Computed values

We ran transition-state theory on optB88-vdW//r2SCAN+rVV10 on the reaction CF3C2H4SH → C3H4F3S* + H* (by S-H scission, opening one of the surface's Si-O bonds) on methylated amorphous SiO2 (a model of SiOCH), with 2.8 Si-CH3 and 1.4 OH per nm² (1.45 nm² cell, gas at 10 Pa) (remark: r2SCAN+rVV10 missed its lab check on sticking probabilities; one patch of a glass that a learned potential made; the product can fall back, so it assumes a further step that takes 1 s; the slab may have a lower form; with estimated vibrations) and found that its log₁₀ of the net reaction rate per surface site (s⁻¹) at 150 °C, side reactions ignored is -17.0, its log₁₀ of the net reaction rate per surface site (s⁻¹) at 250 °C, side reactions ignored is -16.6, its log₁₀ of the net reaction rate per surface site (s⁻¹) at 350 °C, side reactions ignored is -16.2 and its log₁₀ of the net reaction rate per surface site (s⁻¹) at 450 °C, side reactions ignored is -16.0.
When the reaction MoO2Cl2 → MoOCl2* + O* at a full inhibitor layer of 3-hexyne (bound by hexyne → C6H9* + ½ H2; 3.2 per nm²) on bare Ru(0001) (1.57 nm² cell, gas at 10 Pa) is calculated with transition-state theory on optB88-vdW//r2SCAN+rVV10 (remark: not checked against measurements; from a constrained structure, not a true saddle; the inhibitors move aside, over an unknown barrier; the product can fall back, so it assumes a further step that takes 1 s; the top may be a constrained point on the way into the layer; with estimated vibrations), the log₁₀ of the net reaction rate per surface site (s⁻¹) at 250 °C, side reactions ignored is -9.1, the log₁₀ of the net reaction rate per surface site (s⁻¹) at 400 °C, side reactions ignored is -10.1 and the log₁₀ of the net reaction rate per surface site (s⁻¹) at 550 °C, side reactions ignored is -10.7.
When the reaction [C4H8O]* + Mo(PhEt)2 → [C4H8O]Mo(PhEt)* + PhEt (Mo(PhEt)2 = bis(ethylbenzene)molybdenum) at a full inhibitor layer of butanal (bound by butanal → C4H8O*; 0.9 per nm²) on amorphous Si3N4 with 4.3 NH2 and 4.3 NH per nm² (1.16 nm² cell, gas at 10 Pa) is calculated with transition-state theory on r2SCAN+rVV10 (remark: not checked against measurements; crowded by its periodic images; from a constrained structure, not a true saddle; its edge-sharing tetrahedra may be unusually reactive; one patch of a glass that a learned potential made; the slab has a lower form; with estimated vibrations), the log₁₀ of the net reaction rate per surface site (s⁻¹) at 150 °C, side reactions ignored is -17.1, the log₁₀ of the net reaction rate per surface site (s⁻¹) at 250 °C, side reactions ignored is -14.4 and the log₁₀ of the net reaction rate per surface site (s⁻¹) at 350 °C, side reactions ignored is -12.6.
We ran transition-state theory on HSE06-D3(BJ)//r2SCAN+rVV10 on the reaction O-H* + WCl5 → O-WCl4* + HCl at a full inhibitor layer of acetic acid (bound by AcOH + OH* → C2H3O2* + H2O; 5.4 per nm²) on amorphous Al2O3 with 7.2×10¹⁴ OH/cm² (10 Pa gas pressure, 1.11 nm² cell) (remark: not checked against measurements; a surface atom is drawn up, over an unknown barrier; an unconfirmed saddle; one patch of a glass that a learned potential made; other bonds change too; the reference layer relaxed to a lower form; the slab has a lower form; with estimated vibrations) and found that its log₁₀ of the net reaction rate per surface site (s⁻¹) at 250 °C, side reactions ignored is -15.8, its log₁₀ of the net reaction rate per surface site (s⁻¹) at 400 °C, side reactions ignored is -12.4 and its log₁₀ of the net reaction rate per surface site (s⁻¹) at 550 °C, side reactions ignored is -10.2.
When the reaction EtI → I* + C2H5* (EtI = iodoethane) on amorphous HfO2 with 6.7×10¹⁴ OH/cm² (10 Pa gas pressure, 1.19 nm² cell) is calculated with transition-state theory on ωB97M-V//r2SCAN+rVV10 (remark: r2SCAN+rVV10 missed its lab check on sticking probabilities; one patch of a glass that a learned potential made; the product can fall back, so it assumes a further step that takes 1 s; with estimated vibrations), the log₁₀ of the net reaction rate per surface site (s⁻¹) at 150 °C, side reactions ignored is -5.1, the log₁₀ of the net reaction rate per surface site (s⁻¹) at 250 °C, side reactions ignored is -4.0, the log₁₀ of the net reaction rate per surface site (s⁻¹) at 350 °C, side reactions ignored is -3.2 and the log₁₀ of the net reaction rate per surface site (s⁻¹) at 450 °C, side reactions ignored is -3.0.
When the reaction Mo(cht)(CO)3 → C10H7MoO3* + H* (by C-H scission; Mo(cht)(CO)3 = tricarbonyl(cycloheptatriene)molybdenum) at a full inhibitor layer of (dimethylamino)trimethylsilane (bound by SiMe3(NMe2) → SiC5H14N* + ½ H2; 2.0 per nm²) on clean (110) surface of tungsten (10 Pa gas pressure, 1.48 nm² cell) is calculated with transition-state theory on rev-vdW-DF2//r2SCAN+rVV10 (remark: not checked against measurements; assumes that the H is carried off; the inhibitors move aside, over an unknown barrier; with estimated vibrations), the log₁₀ of the net reaction rate per surface site (s⁻¹) at 150 °C, side reactions ignored is -13.9, the log₁₀ of the net reaction rate per surface site (s⁻¹) at 250 °C, side reactions ignored is -12.2 and the log₁₀ of the net reaction rate per surface site (s⁻¹) at 350 °C, side reactions ignored is -10.9.